| Crystal | Case | Theory | Remark | Magnitude of the defect energy difference between the two domains [eV] |
|---|---|---|---|---|
| substitutional nitrogen at the O site in the 180° polarization domain wall lying on (010) in Pca2_1 Hf0.5Zr0.5O2 | with the tetragonal pattern kept and the polar layers in register, cations ordered in planes that alternate along c, at -2% biaxial strain across the polar axis, charge -1, defect at (0.25, 0.75, 0.25) of the non-polar parent's cell, 3-fold O site, one defect per 53 Å² of wall | PBEsol on r2SCAN+rVV10 geometries | not checked against measurements; uncorrected for its images' field, which can attract the wall | 0.053 |